DFT results

Crystal	System	Functional	Remark	Result
clean Si(001)-2×1 whose outermost atomic layer is Sb	neutral Sn atom on Si's site, 2.36 nm² supercell	HSE06-D3(BJ)//r²SCAN+rVV10	r2SCAN+rVV10 missed its lab check	segregation energy from the ninth atomic layer to the second atomic layer (negative if favourable) -0.33 eV; segregation energy from the ninth atomic layer to the third atomic layer (between the dimer rows) (negative if favourable) -0.30 eV; segregation energy from the ninth atomic layer to the fourth atomic layer (between the dimer rows) (negative if favourable) -0.21 eV; segregation energy from the ninth atomic layer to the fourth atomic layer (under a dimer row) (negative if favourable) 0.13 eV; segregation energy from the ninth atomic layer to the sixth atomic layer (negative if favourable) -0.01 eV
clean Si(001)-2×1	neutral N atom on Si's site, 2.36 nm² cell	rev-vdW-DF2//r²SCAN+rVV10	r2SCAN+rVV10 missed its lab check; includes a rearrangement of the surface; the dopant has lost some of that site's bonds	segregation energy from the ninth atomic layer to the second atomic layer (negative if favourable) -0.99 eV
H-covered Si(001)-2×1	neutral S atom on Si's site, 2.36 nm² cell	rev-vdW-DF2//r²SCAN+rVV10	r2SCAN+rVV10 missed its lab check; the dopant has lost some of that site's bonds	segregation energy from the ninth atomic layer to the second atomic layer (negative if favourable) -0.18 eV
clean Si(001)-2×1 whose outermost atomic layer is As	neutral C atom on Si's site, 2.36 nm² supercell	HSE06-D3(BJ)//r²SCAN+rVV10	r2SCAN+rVV10 missed its lab check	segregation energy from the ninth atomic layer to the second atomic layer (negative if favourable) 0.68 eV; segregation energy from the ninth atomic layer to the third atomic layer (between the dimer rows) (negative if favourable) 0.65 eV; segregation energy from the ninth atomic layer to the third atomic layer (under a dimer row) (negative if favourable) -0.96 eV; segregation energy from the ninth atomic layer to the fourth atomic layer (between the dimer rows) (negative if favourable) 0.40 eV; segregation energy from the ninth atomic layer to the fourth atomic layer (under a dimer row) (negative if favourable) -0.58 eV; segregation energy from the ninth atomic layer to the sixth atomic layer (negative if favourable) -0.03 eV
clean Si(001)-2×1, with its top layer of P	neutral Sn atom on Si's site, cell area 2.36 nm²	rev-vdW-DF2//r²SCAN+rVV10	r2SCAN+rVV10 missed its lab check	segregation energy from the ninth atomic layer to the second atomic layer (negative if favourable) -0.56 eV; segregation energy from the ninth atomic layer to the third atomic layer (between the dimer rows) (negative if favourable) -0.46 eV; segregation energy from the ninth atomic layer to the fourth atomic layer (between the dimer rows) (negative if favourable) -0.32 eV; segregation energy from the ninth atomic layer to the fourth atomic layer (under a dimer row) (negative if favourable) 0.25 eV; segregation energy from the ninth atomic layer to the sixth atomic layer (negative if favourable) -0.02 eV